DFT results

VW3 in Cmmm, (010) surface, 6.7 Å film | r2SCAN | mean density of states in a window of roughly ±0.2 eV centred on EF: 0.932 states/eV per atom
C14 SrMg2, (10-10) surface plane, 16.7-Å-thick slab | WC | mean density of states in a window of roughly ±0.2 eV centred on EF: 0.821 states/eV per atom
Ti2VC2N in I4mm, (110) surface plane, 4.2-Å-thick slab | PBEsol | mean density of states in a window of roughly ±0.2 eV centred on EF: 0.485 states/eV per atom
TiMo2 in Fmmm, (001) surface plane, 19.7-Å-thick slab | PBEsol | mean density of states in a window of roughly ±0.2 eV centred on EF: 1.034 states/eV per atom